Computed values

Formula & Case & Theory & Remark & Result \\
\hline
amorphous InZnO_x (In/Zn = 2/1) & O atom (bonded to 3 In at 2.09 to 2.12 Å), non-defective cell, melt-quench realization 7 & r2SCAN meta-GGA & such values missed their lab check; a learned potential made the glass & ¹⁷O C_Q 5.69 MHz; quadrupolar asymmetry 0.46 \\
amorphous InGaO_x (In/Ga = 1/2) & O atom (bonded to 1 In and 2 Ga; 3.22 Å from the defect) at an O vacancy holding one H (charge -1; as H on metal; the missing O was bonded to 3 Ga; nearest metals Ga at 1.6 Å, In at 2.2 Å, Ga at 2.3 Å, Ga at 2.9 Å and Ga at 3.4 Å) & HSE06 on r2SCAN geometries & such values missed their lab check; a learned potential made the glass; metals trap two of the electrons, and in HSE06 such forms are almost never as stable as charge +1 & ¹⁷O C_Q 4.34 MHz \\
amorphous Ga-Zn oxide (Ga:Zn = 2:1) & O atom (bonded to 2 Ga and 2 Zn; 3.77 Å from the defect) at interstitial H (charge +1; as a hydroxyl; nearest metals Ga at 2.3 Å, Ga at 2.6 Å, Ga at 2.7 Å, Ga at 3.1 Å and Ga at 3.3 Å) & HSE06 on r2SCAN geometries & such values missed their lab check; a learned potential made the glass; includes a lasting rearrangement of the glass & ¹⁷O C_Q 3.67 MHz \\
amorphous InGaO_x (In/Ga = 1/5) & O atom (bonded to 2 Ga at 1.77 to 1.79 Å), non-defective cell, melt-quench realization 4 & HSE06 on r2SCAN geometries & such values missed their lab check; a learned potential made the glass & ¹⁷O C_Q 5.25 MHz \\
amorphous phase of In-Ga-Zn-O with 1:4:1 cation stoichiometry & O atom (bonded to 1 In and 2 Ga; 2.61 Å from the defect) at an O vacancy holding one H (charge -1; as H on metal; the missing O was bonded to 3 Ga; nearest metals Ga at 1.6 Å, Ga at 1.7 Å, Ga at 2.1 Å, Ga at 3.4 Å and Ga at 3.5 Å) & HSE06 on r2SCAN geometries & such values missed their lab check; a learned potential made the glass; metals trap two of the electrons, and in HSE06 such forms are almost never as stable as charge +1 & ¹⁷O C_Q 5.33 MHz \\
amorphous InGaO_x (In/Ga = 1/1) & O atom (bonded to 3 In and 1 Ga; 2.42 Å from the defect) at an O vacancy (charge 0; the missing O was bonded to 1 In and 2 Ga; nearest metals In at 1.5 Å, Ga at 1.8 Å, Ga at 2.5 Å, Ga at 3.0 Å and Ga at 3.6 Å) & LAK on r2SCAN geometries & such values missed their lab check; a learned potential made the glass & ¹⁷O C_Q 1.78 MHz \\
amorphous InGaO_x (In/Ga = 2/1) & O atom (bonded to 4 In at 2.20 to 2.23 Å), non-defective cell, melt-quench realization 6 & r2SCAN meta-GGA & such values missed their lab check; a learned potential made the glass; the sign means little, as η is near 1 & ¹⁷O C_Q 3.30 MHz; quadrupolar asymmetry 0.97 \\
amorphous phase of In-Ga-Zn-O with 2:1:3 cation stoichiometry & O atom (bonded to 2 In, 1 Ga and 1 Zn; to 1 In, 1 Ga and 1 Zn without the defect; 2.76 Å from the defect) at an O vacancy (charge +2; the missing O was bonded to 3 In and 1 Zn; nearest metals In at 2.3 Å, In at 2.3 Å, In at 2.4 Å, Zn at 2.8 Å and Zn at 3.3 Å) & LAK on r2SCAN geometries & such values missed their lab check; a learned potential made the glass & ¹⁷O C_Q 3.62 MHz \\
amorphous phase of In-Ga-Zn-O with 1:3:2 cation stoichiometry & O atom (bonded to 1 In, 1 Ga and 2 Zn at 1.83 to 2.15 Å), non-defective cell, melt-quench realization 6 & HSE06 on r2SCAN geometries & such values missed their lab check; a learned potential made the glass & ¹⁷O C_Q -2.76 MHz \\
amorphous In-Zn oxide (In:Zn = 1:2) & O atom (neighbours Zn at 2.01 Å (which has 4 O), Zn at 2.01 Å (5 O), In at 2.14 Å (6 O), In at 2.22 Å (6 O); 3.49 Å from the defect) at an O vacancy holding one H (charge +1; as H on metal; the missing O was bonded to 2 In and 2 Zn; nearest metals Zn at 1.9 Å, In at 2.1 Å, In at 2.2 Å, Zn at 2.7 Å and Zn at 3.4 Å) & HSE06 on r2SCAN geometries & such values missed their lab check; a learned potential made the glass; includes a lasting rearrangement of the glass & ¹⁷O C_Q 1.91 MHz; quadrupolar asymmetry 0.30 \\
amorphous GaZnO_x (Ga/Zn = 1/5) & O atom (of a hydroxyl; neighbours Zn at 2.01 Å (which has 4 O), Zn at 2.04 Å (4 O), Zn at 2.11 Å (4 O); H at 0.992 Å; 0.99 Å from the defect) at interstitial H (charge -1; as a hydroxyl; nearest metals Zn at 2.4 Å, Ga at 2.4 Å, Zn at 2.5 Å, Zn at 2.7 Å and Zn at 2.7 Å) & LAK on r2SCAN geometries & such values missed their lab check; a learned potential made the glass; metals trap two of the electrons, and in HSE06 such forms are almost never as stable as charge +1; includes a lasting rearrangement of the glass; the sign means little, as η is near 1 & ¹⁷O C_Q 3.74 MHz; quadrupolar asymmetry 0.95 \\
amorphous GaZnO_x (Ga/Zn = 5/1) & O atom (bonded to 2 Ga and 1 Zn; 2.28 Å from the defect) at interstitial H (charge +1; as a hydroxyl; nearest metals Ga at 2.4 Å, Ga at 2.4 Å, Ga at 2.8 Å, Ga at 3.0 Å and Ga at 3.1 Å) & HSE06 on r2SCAN geometries & such values missed their lab check; a learned potential made the glass & ¹⁷O C_Q 5.42 MHz \\
amorphous In-Zn oxide (In:Zn = 1:5) & O atom (bonded to 1 In and 3 Zn; 2.91 Å from the defect) at an O vacancy with one H 2.7 Å away (charge -1; as H on metal; the missing O was bonded to 4 Zn; the metals nearest to the vacant site are Zn at 1.6 Å, Zn at 1.7 Å, Zn at 1.7 Å, Zn at 2.8 Å and Zn at 3.1 Å) & LAK on r2SCAN geometries & such values missed their lab check; a learned potential made the glass; metals trap two of the electrons, and in HSE06 such forms are almost never as stable as charge +1 & ¹⁷O C_Q 4.91 MHz \\
amorphous phase of In-Ga-Zn-O with 2:3:1 cation stoichiometry & O atom (bonded to 2 Ga and 1 Zn; 3.71 Å from the defect) at interstitial H (charge -1; as H on metal; nearest metals In at 1.7 Å, Zn at 2.7 Å, Zn at 2.9 Å, Ga at 3.3 Å and Ga at 3.8 Å) & LAK on r2SCAN geometries & such values missed their lab check; a learned potential made the glass; usually not the lowest form at this charge; includes a lasting rearrangement of the glass; the sign means little, as η is near 1 & ¹⁷O C_Q 4.89 MHz \\
amorphous InZnO_x (In/Zn = 5/1) & O atom (bonded to 3 In and 1 Zn; 3.01 Å from the defect) at an O vacancy (charge 0; the missing O was bonded to 4 In; nearest metals In at 1.9 Å, In at 2.3 Å, In at 2.5 Å, In at 2.7 Å and Zn at 3.1 Å) & r2SCAN meta-GGA & such values missed their lab check; a learned potential made the glass; it may ionize in a larger cell & ¹⁷O C_Q 4.79 MHz; quadrupolar asymmetry 0.15 \\
amorphous InGaO_x (In/Ga = 3/1) & O atom (bonded to 1 In and 2 Ga at 1.84 to 2.12 Å), non-defective cell, melt-quench realization 6 & HSE06 on r2SCAN geometries & such values missed their lab check; a learned potential made the glass & ¹⁷O C_Q 4.67 MHz \\
amorphous phase of In-Ga-Zn-O with 3:2:1 cation stoichiometry & O atom (bonded to 3 In and 1 Zn at 2.06 to 2.27 Å), non-defective cell, melt-quench realization 5 & HSE06 on r2SCAN geometries & such values missed their lab check; a learned potential made the glass & ¹⁷O C_Q 3.29 MHz \\
amorphous phase of In-Ga-Zn-O with 3:1:1 cation stoichiometry & O atom (bonded to 2 In, 1 Ga and 1 Zn; 2.58 Å from the defect) at interstitial H (charge -1; as H on metal; nearest metals Zn at 1.6 Å, In at 1.9 Å, In at 2.3 Å, Zn at 3.0 Å and Zn at 3.5 Å) & HSE06 on r2SCAN geometries & such values missed their lab check; a learned potential made the glass; usually not the lowest form at this charge & ¹⁷O C_Q -2.38 MHz \\
amorphous GaZnO_x (Ga/Zn = 1/2) & O atom (bonded to 4 Zn; 3.13 Å from the defect) at interstitial H (charge -1; as a hydroxyl; nearest metals Zn at 2.3 Å, Zn at 2.4 Å, Zn at 2.4 Å, Zn at 2.7 Å and Ga at 2.9 Å) & LAK on r2SCAN geometries & such values missed their lab check; a learned potential made the glass; it may ionize in a larger cell; metals trap two of the electrons, and in HSE06 such forms are almost never as stable as charge +1; includes a lasting rearrangement of the glass & ¹⁷O C_Q 1.97 MHz \\
amorphous InGaZnO4 of low density (5.53 g/cm³) & O atom (bonded to 1 Ga and 2 Zn; to 1 Ga and 3 Zn without the defect; 1.83 Å from the defect) at interstitial H (charge +1; as a hydroxyl; nearest metals Ga at 2.3 Å, Zn at 2.4 Å, Zn at 2.5 Å, Zn at 2.5 Å and Ga at 2.9 Å) & r2SCAN meta-GGA & such values missed their lab check; a learned potential made the glass & ¹⁷O C_Q 4.94 MHz; quadrupolar asymmetry 0.57 \\
amorphous In-Zn oxide (In:Zn = 1:3) & O atom (bonded to 1 In and 3 Zn; 3.35 Å from the defect) at interstitial H (charge -1; as a hydroxyl; nearest metals Zn at 2.4 Å, Zn at 2.4 Å, Zn at 2.7 Å, Zn at 2.8 Å and Zn at 2.9 Å) & r2SCAN meta-GGA & such values missed their lab check; a learned potential made the glass; it may ionize in a larger cell; metals trap two of the electrons, and in HSE06 such forms are almost never as stable as charge +1; includes a lasting rearrangement of the glass & ¹⁷O C_Q 1.69 MHz; quadrupolar asymmetry 0.74 \\
amorphous GaZnO_x (Ga/Zn = 1/1) & O atom (bonded to 3 Zn at 1.90 to 1.93 Å), non-defective cell, melt-quench realization 6 & r2SCAN meta-GGA & such values missed their lab check; a learned potential made the glass & ¹⁷O C_Q 3.34 MHz; quadrupolar asymmetry 0.67 \\
amorphous phase of In-Ga-Zn-O with 1:3:6 cation stoichiometry & O atom (bonded to 1 Ga and 3 Zn at 1.82 to 2.04 Å), non-defective cell, melt-quench realization 6 & HSE06 on r2SCAN geometries & such values missed their lab check; a learned potential made the glass & ¹⁷O C_Q -3.21 MHz \\
amorphous In-Ga-Zn oxide (In:Ga:Zn = 2:1:2) & O atom (bonded to 1 Ga and 3 Zn at 1.91 to 2.08 Å), defect-free, quenched sample 7 & r2SCAN meta-GGA & such values missed their lab check; a learned potential made the glass & ¹⁷O C_Q -2.47 MHz; quadrupolar asymmetry 0.77 \\
amorphous phase of In-Ga-Zn-O with 1:2:1 cation stoichiometry & O atom (bonded to 1 In and 2 Ga at 1.82 to 2.14 Å), non-defective cell, melt-quench realization 8 & HSE06 on r2SCAN geometries & such values missed their lab check; a learned potential made the glass & ¹⁷O C_Q 4.69 MHz \\
a-Ga$_2$O$_3$ & O atom (bonded to 3 Ga at 1.83 to 2.00 Å) (the lower in coupling of 2 such), non-defective cell, melt-quench realization 7 & r2SCAN meta-GGA & such values missed their lab check; a learned potential made the glass; the sign means little, as η is near 1 & ¹⁷O C_Q -4.12 MHz; quadrupolar asymmetry 1 \\